Calculated properties

## Tc-doped 2H-WSe$_2$ (P63/mmc) with 4.17% of W sites substituted (6.7×10²⁰ cm⁻³), bulk vdW solid, neutral dopant array, undoped-host lattice parameters from r2SCAN+rVV10, site point group mm2, SOC off
r2SCAN on r2SCAN+rVV10 geometries results
remark: not checked against measurements; another form is close in energy, and other methods may prefer it
theoretical VBM-referenced mean energy of the in-gap impurity band (IB) for majority spin: 0.74 eV
theoretical onset of the in-gap majority-spin impurity band (VBM set to zero): 0.58 eV
theoretical upper limit of the majority-spin band of impurity gap states above the valence-band maximum (VBM): 0.82 eV
in-gap impurity band filling (majority spin): 100 %
in-gap IB weight on Tc (majority spin, ↑): 30 %
contribution of the atoms neighboring Tc to the majority-spin in-gap impurity band: 15 %

## F-43m InAs containing 5.6×10²⁰ cm⁻³ of Ti_In defects (3.12% of In sites), neutral dopants repeated periodically, r2SCAN-rVV10 lattice constants of the undoped host, site symmetry -42m, SOC neglected
TASK on r2SCAN geometries results
remark: not checked against measurements; another form is close in energy, and other methods may prefer it
theoretical VBM-referenced mean energy of the in-gap impurity band (IB) for majority spin: 0.58 eV
theoretical onset of the in-gap majority-spin impurity band (VBM set to zero): 0.56 eV
theoretical upper limit of the majority-spin band of impurity gap states above the valence-band maximum (VBM): 0.63 eV
in-gap impurity band filling (majority spin): 100 %
in-gap IB weight on Ti (majority spin, ↑): 79 %
contribution of the atoms neighboring Ti to the majority-spin in-gap impurity band: 4 %

## F-43m ZnSe containing 6.9×10²⁰ cm⁻³ of Ga_Zn defects (3.12% of Zn sites), regularly spaced neutral dopants, constrained to the pristine r2SCAN cell, no SO coupling
LAK on r2SCAN geometries results
remark: not checked against measurements; its carriers are neither clearly free nor bound
theoretical VBM-referenced mean energy of the in-gap impurity band (IB) for majority spin: 2.27 eV
theoretical onset of the in-gap majority-spin impurity band (VBM set to zero): 1.90 eV
theoretical upper limit of the majority-spin band of impurity gap states above the valence-band maximum (VBM): 2.34 eV
in-gap impurity band filling (majority spin): 97 %
in-gap IB weight on Ga (majority spin, ↑): 35 %
contribution of the atoms neighboring Ga to the majority-spin in-gap impurity band: 45 %

## tungsten-doped Zn$_2$SnO$_4$ (P$_{4122}$) (W on 6.25% of Sn sites, 7.7 × 10²⁰ W atoms per cm³), regularly spaced neutral dopants, constrained to the pristine r2SCAN cell, no SO coupling
LAK on r2SCAN geometries results
remark: not checked against measurements; dopant states pin the Fermi level, so the carrier count is an estimate
theoretical VBM-referenced mean energy of the in-gap impurity band (IB) for majority spin: 2.09 eV
theoretical onset of the in-gap majority-spin impurity band (VBM set to zero): 2.07 eV
theoretical upper limit of the majority-spin band of impurity gap states above the valence-band maximum (VBM): 2.10 eV
in-gap impurity band filling (majority spin): 100 %
in-gap IB weight on W (majority spin, ↑): 68 %
contribution of the atoms neighboring W to the majority-spin in-gap impurity band: 18 %

## F-doped 2H-MoS$_2$ (P63/mmc) with 2.08% of S sites substituted (7.7×10²⁰ cm⁻³), layered bulk, q = 0 dopants in a periodic supercell, cell fixed at the host r2SCAN+rVV10 lattice, dopant site m, spin-orbit coupling not included
TASK on r2SCAN+rVV10 geometries results
remark: not checked against measurements; another form is close in energy, and other methods may prefer it
theoretical VBM-referenced mean energy of the in-gap impurity band (IB) for majority spin: 0.35 eV
theoretical onset of the in-gap majority-spin impurity band (VBM set to zero): 0.31 eV
theoretical upper limit of the majority-spin band of impurity gap states above the valence-band maximum (VBM): 0.37 eV
in-gap impurity band filling (majority spin): 100 %
in-gap IB weight on F (majority spin, ↑): 5 %
contribution of the atoms neighboring F to the majority-spin in-gap impurity band: 64 %

## β polymorph of Ga$_2$O$_3$ (C2/m) with 6.3×10²⁰ niobium atoms per cm³ in place of 1.67% of its gallium atoms, periodic supercell, dopant charge state q = 0, site next to 6 O, undoped r2SCAN cell parameters, site point group m, SOC not included
TASK on r2SCAN geometries results
remark: not checked against measurements; dopant states pin the Fermi level, so the carrier count is an estimate
theoretical VBM-referenced mean energy of the in-gap impurity band (IB) for majority spin: 3.79 eV
theoretical onset of the in-gap majority-spin impurity band (VBM set to zero): 3.78 eV
theoretical upper limit of the majority-spin band of impurity gap states above the valence-band maximum (VBM): 3.79 eV
in-gap impurity band filling (majority spin): 100 %
in-gap IB weight on Nb (majority spin, ↑): 81 %
contribution of the atoms neighboring Nb to the majority-spin in-gap impurity band: 9 %